Zr(cyclo[C(CH2)CHCHCHCH]) adsorbed on Si-terminated ZrSi2(021) (axes c < a < b)
functional: rev-vdW-DF2
net Bader charge of the adsorbate: 0.33 e
work-function difference between the surface with and without the adsorbate, one adsorbate per 0.92 nm²: -0.58 eV
harmonic ν_max of the adsorbate: 3148 cm^-1

amorphous In-Ga-Zn oxide (In:Ga:Zn = 2:1:3), Zn atom (bonded to 4 O at 1.90 to 2.04 Å), defect-free, quenched sample 2
functional: HSE06 on r²SCAN geometries
remark: such values missed their lab check; a learned potential made the glass
electric quadrupole interaction constant C_Q(⁶⁷Zn): -19.0 MHz

Sc/Ta co-doped tetragonal HfO2 (P42/nmc) with 3.12% Sc and 3.12% Ta on the cation sites, fully relaxed, single Hf30ScTaO64 SQS
functional: r²SCAN+rVV10
effective coordination of O atoms: 3.2
mean bond distance of O to its bonded neighbours: 2.130 angstrom

silanol-terminated SiO2 (α-cristobalite, (101) face) with 4.9 single ≡Si–OH sites per nm², C atom (in C4H10Al; bonded to 2 H, C and Al; C-C 1.54 Å, C-Al 1.96 Å) of the adsorbed product of the step O-H* + AlEt3 → O-AlEt2* + C2H6, adsorption density 0.61 nm⁻²
functional: r²SCAN on r²SCAN+rVV10 geometries
remark: the product may have lower forms
initial-state Bader charge of C (no core hole): -0.63 e
final-state Bader charge of C, including the core-hole charge: -1.30 e
increase in the adsorbate's Bader electron population with the core hole (an overestimate of the charge transfer): 0.08

dissociation of adsorbed SiH2SiH2 into 2 adsorbed SiH2 on the Si-terminated CoSi2(111) surface
functional: r²SCAN+rVV10//rev-vdW-DF2
remark: the same calculation in rev-vdW-DF2 missed its lab check; a bond is so stretched that an adsorbate may be little more than its pieces; no saddle was found on the path
peak energy of the proposed reaction pathway with respect to the adsorbed reactant: 0.01 eV

gas-phase dissociation nBu → 1-C4H8 + H, parent molecule: butyl radical
functional: PBE0-D3(BJ)//ωB97X-D3(BJ)
remark: not checked against measurements
D_0: 1.50 eV

amorphous HfO2 surface bearing 6.7 OH groups per nm², tricarbonyl(1,3-cyclohexadiene)ruthenium adsorbed, lateral cell area: 1.19 nm²
functional: optB88-vdW//r²SCAN+rVV10
remark: not checked against measurements; one patch of a glass that a learned potential made
molecular adsorption energy (negative if bound): -1.14 eV

amorphous InGaZnO_x (In/Ga/Zn molar ratio 1/1/2), O atom (neighbours Zn at 1.84 Å (which has 4 O), Zn at 1.98 Å (4 O), Zn at 2.03 Å (4 O), In at 2.24 Å (5 O); 2.6 Å from the defect) at an O vacancy holding two H (charge 0; as two H on metals; the missing O was bonded to 2 In and 2 Zn; nearest metals Zn at 2.1 Å, Zn at 2.2 Å, In at 2.2 Å, In at 2.5 Å and Zn at 3.5 Å)
functional: LAK ΔSCF on r²SCAN geometries
remark: not checked against measurements; a learned potential made the glass
O 1s core-level binding energy shift relative to the O average in the defect-free film: -0.42 eV

ZnCl2 on clean β-Ga2O3(010), coverage 0.73 per nm², reacted: split into ZnCl (on Ga and O) and Cl (on Ga), 1 Zn-Cl bond opened
functional: r²SCAN+rVV10
remark: not checked against measurements; the surface is metastable, as it has a lower form; other products may be lower
energy change on reactive adsorption of the gas-phase molecule (negative if exothermic): -3.35 eV

(2×1)-reconstructed Ge(100) surface with each dimer atom capped by a single H, band of the umbrella of CH3 bonded to N (3 modes per cell) at the reacting site after the step Ge-H* + Hf(NEtMe)4 → Ge-Hf(NEtMe)3* + HNEtMe, lateral cell size 1.3 nm²
functional: r²SCAN+rVV10
remark: the product may have lower forms
relative contribution of the named vibration to the band: 79 %

(2×1)-reconstructed Si(100) surface with each dimer atom capped by a single H, band of the twist of CH2 bonded to two C (mixed with the twist of CH2 bonded to C and Si; one mode per cell) at the reacting site after the step Si-H* + Si(nPr)Cl3 → Si-Si(nPr)Cl2* + HCl, lateral cell size 1.2 nm²
functional: PBEsol
remark: the product may have lower forms
harmonic wavenumber: 1263 cm^-1

rutile TiO2, (100) film at -3% biaxial strain, space group Pnnm, the ideal rutile cell's axes
functional: PBEsol
remark: the same calculation in r2SCAN+rVV10 missed its lab check; r2SCAN+rVV10 missed a lab check of how strain shifts anatase's soft mode; undoped rutile TiO2 comes out much too soft
soft TO mode frequency for E ∥ a: 107 cm^-1
ω_soft (E ∥ b): 147 cm^-1
soft-mode frequency along the c axis: 150 cm^-1
soft-mode dielectric strength normalised to the sum over all polar phonons (E ∥ a): 0.98
soft-mode fraction of the ionic dielectric constant along b: 0.96
fractional soft-mode contribution to ε_ion along c: 1

gallium arsenide (GaAs) (F-43m), stretched along [210], otherwise unconstrained
functional: r2SCAN
transverse strain ε_[001] under an applied tensile strain of 30%: -16.5 %

Mn at the fcc Cu Σ13(510)[001] STGB, solute coverage 1.02 atoms/nm²
functional: PBEsol
remark: the same calculation in r2SCAN missed its lab check
most negative segregation energy among the sites, from the most stable site in bulk Cu (negative = attractive): -0.41 eV

amorphous In-Ga-Zn oxide (In:Ga:Zn = 1:4:1), O atom (bonded to 2 Ga and 1 Zn; 2.64 Å from the defect) at interstitial H (charge +1; as a hydroxyl; nearest metals In at 2.4 Å, Ga at 2.5 Å, Ga at 2.6 Å, Ga at 2.8 Å and Ga at 3.0 Å)
functional: r2SCAN
remark: such values missed their lab check; a learned potential made the glass
C_Q(¹⁷O): 5.14 MHz
EFG asymmetry parameter η: 0.58

splitting of chemisorbed SiHCl3 into adsorbed SiHCl2 and a chlorine adatom on Si-terminated Mo3Si(110)
functional: harmonic transition-state theory on optB88-vdW//rev-vdW-DF2
remark: the same calculation in rev-vdW-DF2 missed its lab check on barriers; DFT didn't follow the whole path
log10 of the rate constant of the forward reaction in s⁻¹ at 200 °C: 11.8
log10 of the rate constant of the forward reaction in s⁻¹ at 300 °C: 11.8
log10 of the rate constant of the forward reaction in s⁻¹ at 400 °C: 11.9
log₁₀(k_−1/s⁻¹), reverse step, per site with θ = 1 for each reacting adsorbate, T = 300 °C: 4.6
reactive sticking coefficient at 300 °C (log10): -0.1